Computed values

Within OFR2, ordered Si0.625Ge0.375 (P-43m) (remark: doubtful: it includes the strain energy of another functional's geometry) is found to have a ΔH_mix from the Fd-3m end members Ge and Si of 12.36 meV atom⁻¹.